First-principles data

Formula & Space group & System & Functional & Computed maximum gap around the Fermi energy [eV] & Computed HOMO-LUMO gap [eV] \\
\hline
Pb7SSe5Te & Cm & neutral Se vacancy (site 2 of 5), 42-atom cell & HSE06 & 0.786 & 0.786 \\
Mg3Hg2ZnTe6 & P3m1 & Se_Te defect (next to 4 Hg), 1 in 18 & HSE06 & 0.956 & 0.956 \\